Computed values

We ran DFT (LDA) on a nanosheet of Pt$_{4}$S$_{2}$Se$_{3}$Te$_{3}$ (space group Cm, monoclinic) (2-layer slab) (remark: doubtful) and found that its work function Φ is 4.4 eV.
We ran MS1 on the (100) facet of InAu$_{3}$Sn (space group Pmmn, orthorhombic) (thickness t = 7.4 Å) and found that its work function Φ is 4.4 eV.
When a thin film exposing the (001) face of Y$_{3}$Cu$_{2}$Zn$_{4}$ (≈8-Å-thick layer with the outermost Y substituted by Sc, indices in the ordered crystal's lattice basis) is calculated with DFT-r2SCAN, the work function Φ is 3.8 eV.
We ran TM on the (111) facet of Cu$_{2}$P (space group Fm$\bar{3}$m, cubic) (thickness t = 12.5 Å) and found that its work function Φ is 4.7 eV.
When the (100) facet of Ca$_{2}$CuFeO$_{3}$Se (space group P4/nmm, tetragonal) (thickness t = 7.6 Å) is calculated with DFT-PBEsol, the work function Φ is 3.7 eV.
We ran DFT-r2SCAN on the (001) facet of CoPd$_{2}$ (space group Immm, orthorhombic) (thickness t = 8.1 Å) and found that its work function Φ is 4.4 eV.
We ran DFT-PBEsol on the (10$\bar{1}$0) facet of ThIrAl (space group P$\bar{6}$2m, hexagonal) (thickness t = 12.3 Å) and found that its work function Φ is 3.0 eV.
We ran DFT-PBEsol on the (0001) surface of YbAl2Ge2 (space group P-3m1) (6.7 Å film) and found that its work function Φ is 4.2 eV.
We ran DFT-HSE06 on the (100) surface of MgLa2 (space group Cmcm) (5.7 Å film) and found that its work function Φ is 2.9 eV.
We ran BEEF-vdW on the (010) surface of CuNi3Sn2Sb (space group Cm) (9.9 Å film) and found that its work function Φ is 4.7 eV.
We ran DFT-r2SCAN on the (100) facet of BaPtNiAl$_{5}$ (space group Imm2, orthorhombic) (thickness t = 10.3 Å) and found that its work function Φ is 3.8 eV.
We ran r2SCAN+SOC on the (110) facet of Nb$_{5}$Ru$_{3}$ (space group P4/mmm, tetragonal) (thickness t = 9.0 Å) and found that its work function Φ is 4.2 eV.